First-principles data

| crystal | case | theory | remark | reaction energy for dissociation of the molecule into two hydroxyls [eV] |
|---|---|---|---|---|
| interstitial H2O (molecular or as 2 OH) in a-In-Ga-Zn-O with In:Ga:Zn = 3:2:1 | at a site beside a void where it rests at charge 0 as two hydroxyls, with O bonded to Zn at 2.08 Å, In at 2.13 Å, In at 2.25 Å, and O bonded to In at 2.13 Å, In at 2.46 Å | DD-PBE0 | a learned potential made the glass; not checked against measurements, and a related check on crystals missed; one site in one model | 0.01 |
| one excess H2O in molecular or dissociated (2 OH) form in a-InGaZnO4 generated by melt quenching at 3 K/ps | at a site beside a void where it rests at charge 0 as two hydroxyls, with O bonded to Ga at 1.92 Å, Zn at 1.96 Å, and O bonded to Ga at 1.92 Å, Zn at 2.06 Å, In at 2.28 Å | r²SCAN | a learned potential made the glass; not checked against measurements, and a related check on crystals missed; one site in one model | -0.67 |
| one added water molecule (whole or as two hydroxyls) in amorphous In-Ga-Zn oxide (In:Ga:Zn = 4:1:1) | at a site beside a void where it rests at charge 0 as two hydroxyls, with O bonded to Ga at 1.86 Å, In at 2.19 Å, and O bonded to Zn at 2.10 Å, In at 2.25 Å, In at 2.27 Å | HSE | a learned potential made the glass; not checked against measurements, and a related check on crystals missed; one site in one model | -0.58 |
| one added water molecule (whole or as two hydroxyls) in amorphous In-Zn oxide (In:Zn = 1:2) | at a site beside a void where it rests at charge 0 as two hydroxyls, with O bonded to Zn at 1.95 Å, In at 2.19 Å, Zn at 2.29 Å, and O bonded to Zn at 1.96 Å, Zn at 1.98 Å, Zn at 2.46 Å | r²SCAN | a learned potential made the glass; not checked against measurements, and a related check on crystals missed; one site in one model | -0.98 |
| one added water molecule (whole or as two hydroxyls) in amorphous In-Ga-Zn oxide (In:Ga:Zn = 1:1:4) | at a site beside a void where it rests at charge 0 as two hydroxyls, with O bonded to Ga at 1.88 Å, Zn at 2.04 Å, Zn at 2.30 Å, and O bonded to Zn at 1.93 Å, Zn at 1.99 Å | HSE06 (relaxed in HSE06) | a learned potential made the glass; not checked against measurements, and a related check on crystals missed; one site in one model | -0.19 |
| interstitial H2O (molecular or as 2 OH) in a-In-Ga-Zn-O with In:Ga:Zn = 3:1:2 | at a site beside a void where it rests at charge 0 as two hydroxyls, with O bonded to Zn at 2.05 Å, In at 2.23 Å, In at 2.36 Å, and O bonded to In at 2.07 Å, In at 2.15 Å | HISS | a learned potential made the glass; not checked against measurements, and a related check on crystals missed; one site in one model | -0.47 |
| interstitial water molecule (undissociated or as an OH pair) in a-Ga2O3 | at a site beside a void where it rests at charge 0 as two hydroxyls, with O bonded to Ga at 1.90 Å, Ga at 1.92 Å, and O bonded to Ga at 1.87 Å, Ga at 2.25 Å | DD-PBE0 | a learned potential made the glass; not checked against measurements, and a related check on crystals missed; one site in one model | -0.27 |
| interstitial H2O (molecular or as 2 OH) in a-In-Ga-Zn-O with In:Ga:Zn = 1:3:6 | at a site beside a void where it rests at charge 0 as two hydroxyls, with O bonded to Zn at 1.95 Å, Zn at 1.99 Å, Ga at 2.29 Å, and O bonded to Zn at 1.95 Å, Zn at 2.02 Å | r²SCAN | a learned potential made the glass; not checked against measurements, and a related check on crystals missed; one site in one model | 0.00 |
| one added water molecule (whole or as two hydroxyls) in amorphous Ga-Zn oxide (Ga:Zn = 5:1) | at a site beside a void where it rests at charge 0 as two hydroxyls, with O bonded to Ga at 1.93 Å, Ga at 2.10 Å, and O bonded to Ga at 1.90 Å, Ga at 1.97 Å | HSE06 (relaxed in HSE06) | a learned potential made the glass; not checked against measurements, and a related check on crystals missed; one site in one model | -0.03 |
| interstitial H2O (molecular or as 2 OH) in a-In-Ga-Zn-O with In:Ga:Zn = 1:4:1 | at a site beside a void where it rests at charge 0 as two hydroxyls, with O bonded to Ga at 1.90 Å, Zn at 2.08 Å, In at 2.38 Å, and O bonded to Zn at 1.96 Å, Zn at 2.11 Å, In at 2.28 Å | DD-PBE0 | a learned potential made the glass; not checked against measurements, and a related check on crystals missed; one site in one model; includes a lasting rearrangement of the glass | -0.13 |
| interstitial H2O (molecular or as 2 OH) in a-In-Ga-Zn-O with In:Ga:Zn = 1:3:2 | at a site beside a void where it rests at charge 0 as two hydroxyls, with O bonded to Zn at 2.03 Å, Zn at 2.07 Å, In at 2.17 Å, and O bonded to Zn at 1.98 Å, Ga at 2.03 Å | HISS | a learned potential made the glass; not checked against measurements, and a related check on crystals missed; one site in one model; includes a lasting rearrangement of the glass | -0.31 |
| interstitial H2O (molecular or as 2 OH) in a-In-Ga-Zn-O with In:Ga:Zn = 2:3:1 | at a site beside a void where it rests at charge 0 as two hydroxyls, with O bonded to Ga at 2.08 Å, In at 2.20 Å, In at 2.36 Å, and O bonded to In at 2.11 Å, In at 2.22 Å | DD-PBE0 | a learned potential made the glass; not checked against measurements, and a related check on crystals missed; one site in one model | -0.49 |
| one added water molecule (whole or as two hydroxyls) in amorphous In-Zn oxide (In:Zn = 2:1) | at a site beside a void where it rests at charge 0 as two hydroxyls, with O bonded to Zn at 2.05 Å, In at 2.16 Å, In at 2.22 Å, and O bonded to Zn at 1.93 Å, In at 2.12 Å | HISS | a learned potential made the glass; not checked against measurements, and a related check on crystals missed; one site in one model | -0.26 |
| one added water molecule (whole or as two hydroxyls) in amorphous In-Ga-Zn oxide (In:Ga:Zn = 10:1:1) | at a site beside a void where it rests at charge 0 as two hydroxyls, with O bonded to In at 2.12 Å, In at 2.14 Å, and O bonded to In at 2.12 Å, In at 2.18 Å | HSE | a learned potential made the glass; not checked against measurements, and a related check on crystals missed; one site in one model | -0.73 |
| one added water molecule (whole or as two hydroxyls) in amorphous Ga-Zn oxide (Ga:Zn = 1:1) | at a site beside a void where it rests at charge 0 as two hydroxyls, with O bonded to Zn at 1.93 Å, Zn at 2.00 Å, Zn at 2.10 Å, and O bonded to Zn at 1.90 Å | HISS | a learned potential made the glass; not checked against measurements, and a related check on crystals missed; one site in one model | -0.08 |
| one added water molecule (whole or as two hydroxyls) in amorphous In-Ga oxide (In:Ga = 1:2) | averaged over sites bordering voids | HISS | a learned potential made the glass; not checked against measurements, and a related check on crystals missed | -0.79 |